{"formula": "tetragonal Al₃Ti", "sg": "I4/mmm, tetragonal", "case": "C interstitial defect paired with an Al vacancy defect (Cᵢ–Vac_Al), vacancy on the 2b Al site, D022 structure", "xc": "PBEsol + defect scattering theory", "remark": "not checked against measurements; another form has nearly the same energy", "residual resistivity in the dilute limit (averaged over directions) [μΩ cm per at.%]": 13.3}
{"formula": "tetragonal Al₃Nb", "sg": "I4/mmm, tetragonal", "case": "N interstitial defect paired with an Al vacancy defect (Nᵢ–Vac_Al), vacancy on the 4d Al site, D022 structure", "xc": "PBEsol + defect scattering theory", "remark": "not checked against measurements; only the initial slope, as a whole at.% may add far less", "residual resistivity in the dilute limit (averaged over directions) [μΩ cm per at.%]": 212}
{"formula": "hexagonal Ti₅Si₃", "sg": "P6₃/mcm, hexagonal", "case": "N at a vacancy of Si near Si on Ti's site, replacing one 4d Ti atom", "xc": "RPBE + defect scattering theory", "remark": "not checked against measurements; only the initial slope, as a whole at.% may add far less; probably only metastable against splitting into two defects", "residual resistivity in the dilute limit (averaged over directions) [μΩ cm per at.%]": 114}
{"formula": "cubic CoSi₂", "sg": "Fm3̄m, cubic", "case": "additional atom of rhodium, having taken the site of one Co, which it pushed off", "xc": "RPBE + defect scattering theory", "remark": "not checked against measurements; less reliable, as a host atom has left its site", "residual resistivity in the dilute limit [μΩ cm per at.%]": 9.88}
{"formula": "monoclinic AuAl", "sg": "P2₁/m, monoclinic", "case": "N at a vacancy of Au near Au on Al's site, replacing one 2e Al atom whose nearest neighbor is Au at 2.61 Å, cell with β = 92°", "xc": "LAK + defect scattering theory", "remark": "not checked against measurements; less reliable, as a host atom has left its site; may depend on the cell's size", "residual resistivity in the dilute limit (averaged over directions) [μΩ cm per at.%]": 37.8}
{"formula": "Au", "sg": "Fm-3m", "case": "interstitial H next to a vacancy of Au", "xc": "r2SCAN + defect scattering theory", "residual resistivity in the dilute limit [μΩ cm per at.%]": 3.43}